## Ti4InSnC2 (space group P-6m2)
SCAN results
volume: 14.8 Å³ per atom

## AgCuSn2 (space group P4/mmm)
r2SCAN meta-GGA results
density: 8.447 g cm⁻³
average nearest-neighbor distance: 2.942 angstrom
lattice parameter a: 3.134 angstrom
cell length c: 8.184 angstrom
mean distance d_avg of the 12 nearest atoms from the Cu site: 2.963 angstrom

## tetragonal V₅Mo₂ (space group No. 139), using the Ta₅Mo₂ cell parameters
r2SCAN meta-GGA results
average nearest-neighbor distance: 2.792 angstrom
mean first-shell distance at the V site: 2.923 angstrom

## monoclinic Sc₂SnSeS₃ (space group No. 8)
PET-OMat-S (machine-learned potential) results
volume: 24.8 Å³ per atom

## tetragonal Cs₂K₂Mg₄SbAs₃ (space group No. 107)
DD-r²SCANH results
theoretical min. direct gap: 2.173 eV

## trigonal Ga₅AlP₄As₂ (space group No. 156)
WC results
formation energy: -0.23 eV atom⁻¹

## AgRhF4 (space group Cmmm)
rVV10 results
formation energy: -1.44 eV atom⁻¹

## trigonal HgBiP (space group No. 156)
DFT (PBEsol) results
remark: without LO-TO splitting
highest-frequency Γ mode without LO–TO splitting: 215 cm^-1